{"compound": "SiOCH modeled as methylated amorphous SiO2 with 2.8 Si-CH3 and 1.4 OH groups per nm², following O-H* + MoCl5 → O-MoCl4* + HCl", "system": "H2 adsorbed, 10 Pa gas pressure, 1.45 nm² cell", "method": "transition-state theory on r2SCAN+rVV10", "remark": "not checked against measurements; one patch of a glass that a learned potential made; the reference surface relaxed to a lower form; the slab may have a lower form", "lg θeq for molecular adsorption at 250 °C, with no reactions considered": -7.1}